Calculated properties

Within hybrid DFT (HSE06), the point defect Ti(Ga) in luzonite Ga₀.₇₅Al₀.₂₅As (atomically ordered alloy) is found to have a distance from the Ti atom to its nearest neighbour, As (charge +1) of 2.47 Å, a displacement of the Ti atom from the lattice site (charge +1) of 0.02 Å, a distance from the Ti atom to its nearest neighbour, As (charge -1) of 2.55 Å and a displacement of the Ti atom from the lattice site (charge -1) of 0.01 Å.